DFT results

r2SCAN with a full core hole run on amorphous In-Ga-Zn oxide (In:Ga:Zn = 1:3:2), O atom (neighbours Ga at 1.83 Å (which has 4 O), Zn at 1.94 Å (4 O), Ga at 2.07 Å (5 O), In at 2.43 Å (6 O)), defect-free, quenched sample 4, 1 eV broadening, energy scale calibrated to ZnO's measured peak (remark: not checked against measurements; a learned potential made the glass) finished: O K-edge σ_abs at peak 1 of 4 = 1.27 Mb, oxygen K-edge photoabsorption cross section at peak 2 of 4 = 1.06 Mb, photoabsorption cross-section σ at the 3rd of 4 O K-edge peaks = 0.38 Mb, O K-edge absorption cross section at the 4th of 4 peaks = 0.39 Mb
r2SCAN with half a core hole run on a-In-Ga-O (cation ratio In:Ga = 1:1), O atom (neighbours Ga at 1.90 Å (which has 4 O), Ga at 1.92 Å (5 O), In at 2.07 Å (5 O)), defect-free, quenched sample 1, 1 eV broadening, energy scale calibrated to ZnO's measured peak (remark: not checked against measurements; a learned potential made the glass) finished: O K-edge σ_abs at peak 1 of 4 = 1.00 Mb, oxygen K-edge photoabsorption cross section at peak 2 of 4 = 0.99 Mb, photoabsorption cross-section σ at the 3rd of 4 O K-edge peaks = 0.93 Mb, O K-edge absorption cross section at the 4th of 4 peaks = 0.51 Mb
LAK with a full core hole on r2SCAN geometries run on a-InGaZnO4, O atom (neighbours Ga at 1.87 Å (which has 4 O), Ga at 1.92 Å (5 O), In at 2.09 Å (5 O); 2.91 Å from the defect) at an O vacancy (charge 0; the missing O was bonded to 2 In and 1 Ga; nearest metals In at 1.4 Å, Ga at 1.7 Å, In at 2.2 Å, Ga at 3.7 Å and Ga at 3.7 Å), 1 eV broadening, energy scale calibrated to ZnO's measured peak (remark: not checked against measurements; a learned potential made the glass) finished: O K-edge σ_abs at peak 1 of 2 = 1.19 Mb, oxygen K-edge photoabsorption cross section at peak 2 of 2 = 0.54 Mb
LAK with a full core hole on r2SCAN geometries run on a-In-Zn-O (cation ratio In:Zn = 1:1), O atom (neighbours In at 2.07 Å (which has 5 O), Zn at 2.12 Å (4 O), In at 2.21 Å (6 O), In at 2.55 Å (5 O); 2.93 Å from the defect) at an O vacancy (charge +2; the missing O was bonded to 3 In; nearest metals In at 1.9 Å, In at 2.1 Å, In at 2.6 Å, Zn at 2.9 Å and Zn at 3.3 Å), 1 eV broadening, energy scale calibrated to ZnO's measured peak (remark: not checked against measurements; a learned potential made the glass) finished: O K-edge σ_abs at peak 1 of 2 = 1.01 Mb, oxygen K-edge photoabsorption cross section at peak 2 of 2 = 0.94 Mb
r2SCAN with a full core hole run on a-InGaZnO (In:Ga:Zn = 2:1:2), O atom (neighbours Zn at 1.99 Å (which has 4 O), In at 2.05 Å (4 O), In at 2.12 Å (5 O), Zn at 2.12 Å (4 O); 3.0 Å from the defect) at an O vacancy (charge 0; the missing O was bonded to 1 In, 1 Ga and 1 Zn; nearest metals Ga at 1.6 Å, Zn at 1.6 Å, In at 2.0 Å, In at 3.5 Å and Ga at 3.6 Å), 1 eV broadening, energy scale calibrated to ZnO's measured peak (remark: not checked against measurements; a learned potential made the glass) finished: O K-edge σ_abs at peak 1 of 2 = 0.80 Mb, oxygen K-edge photoabsorption cross section at peak 2 of 2 = 0.74 Mb
r2SCAN with a full core hole run on a-InGaZnO (In:Ga:Zn = 4:1:1), O atom (neighbours In at 2.02 Å (which has 5 O), In at 2.06 Å (6 O), In at 2.20 Å (6 O)), defect-free, quenched sample 1, 1 eV broadening, energy scale calibrated to ZnO's measured peak (remark: not checked against measurements; a learned potential made the glass) finished: O K-edge σ_abs at peak 1 of 2 = 0.81 Mb, oxygen K-edge photoabsorption cross section at peak 2 of 2 = 0.77 Mb
r2SCAN with half a core hole run on a-InGaZnO (In:Ga:Zn = 1:1:4), O atom (neighbours Zn at 1.87 Å (which has 4 O), Zn at 2.07 Å (4 O), In at 2.10 Å (5 O), Zn at 2.44 Å (5 O); 3.99 Å from the defect) at an O vacancy (charge 0; the missing O was bonded to 1 Ga and 2 Zn; nearest metals Ga at 1.5 Å, Zn at 1.7 Å, Zn at 1.7 Å, Zn at 3.4 Å and Zn at 3.4 Å), 1 eV broadening, energy scale calibrated to ZnO's measured peak (remark: not checked against measurements; a learned potential made the glass) finished: O K-edge σ_abs at peak 1 of 4 = 0.82 Mb, oxygen K-edge photoabsorption cross section at peak 2 of 4 = 0.97 Mb, photoabsorption cross-section σ at the 3rd of 4 O K-edge peaks = 0.92 Mb, O K-edge absorption cross section at the 4th of 4 peaks = 0.38 Mb
r2SCAN with half a core hole run on a-Ga2O3, O atom (neighbours Ga at 1.84 Å (which has 4 O), Ga at 1.87 Å (4 O), Ga at 2.08 Å (5 O); 3.33 Å from the defect) at an O vacancy (charge +2; the missing O was bonded to 3 Ga; nearest metals Ga at 2.2 Å, Ga at 2.3 Å, Ga at 2.7 Å, Ga at 3.3 Å and Ga at 3.8 Å), 1 eV broadening, energy scale calibrated to ZnO's measured peak (remark: not checked against measurements; a learned potential made the glass) finished: O K-edge σ_abs at peak 1 of 2 = 1.31 Mb, oxygen K-edge photoabsorption cross section at peak 2 of 2 = 0.97 Mb
r2SCAN with a full core hole run on a-InGaZnO (In:Ga:Zn = 3:1:1), O atom (of a hydroxyl; neighbours Ga at 1.94 Å (which has 4 O), Zn at 2.06 Å (4 O); H at 0.972 Å; 0.97 Å from the defect) at interstitial H (charge +1; as a hydroxyl; nearest metals Ga at 2.4 Å, Zn at 2.7 Å, Zn at 2.8 Å, Zn at 2.9 Å and Ga at 3.0 Å), 1 eV broadening, energy scale calibrated to ZnO's measured peak (remark: not checked against measurements; a learned potential made the glass) finished: O K-edge σ_abs at peak 1 of 3 = 1.28 Mb, oxygen K-edge photoabsorption cross section at peak 2 of 3 = 1.35 Mb, photoabsorption cross-section σ at the 3rd of 3 O K-edge peaks = 0.56 Mb
LAK with a full core hole on r2SCAN geometries run on a-InGaZnO (In:Ga:Zn = 5:1:6), O atom (neighbours Ga at 1.85 Å (which has 4 O), Zn at 2.03 Å (4 O), In at 2.13 Å (5 O); 3.26 Å from the defect) at an O vacancy (charge +2; the missing O was bonded to 3 In; nearest metals In at 2.3 Å, In at 2.5 Å, In at 3.0 Å, In at 3.2 Å and In at 3.3 Å), 1 eV broadening, energy scale calibrated to ZnO's measured peak (remark: not checked against measurements; a learned potential made the glass; includes a lasting rearrangement of the glass) finished: O K-edge σ_abs at peak 1 of 2 = 1.00 Mb, oxygen K-edge photoabsorption cross section at peak 2 of 2 = 0.76 Mb
r2SCAN with a full core hole run on a-In-Ga-O (cation ratio In:Ga = 3:1), mean spectrum of 8 random O atoms, defect-free, quenched sample 1, 1 eV broadening, energy scale calibrated to ZnO's measured peak (remark: not checked against measurements; a learned potential made the glass) finished: O K-edge σ_abs at peak 1 of 2 = 0.98 Mb, oxygen K-edge photoabsorption cross section at peak 2 of 2 = 0.76 Mb
r2SCAN with half a core hole run on amorphous In-Ga-Zn oxide (In:Ga:Zn = 1:3:6), O atom (neighbours Ga at 1.82 Å (which has 4 O), Zn at 1.90 Å (4 O), Ga at 2.06 Å (5 O)), defect-free, quenched sample 3, 1 eV broadening, energy scale calibrated to ZnO's measured peak (remark: not checked against measurements; a learned potential made the glass) finished: O K-edge σ_abs at peak 1 of 3 = 0.84 Mb, oxygen K-edge photoabsorption cross section at peak 2 of 3 = 1.13 Mb, photoabsorption cross-section σ at the 3rd of 3 O K-edge peaks = 0.73 Mb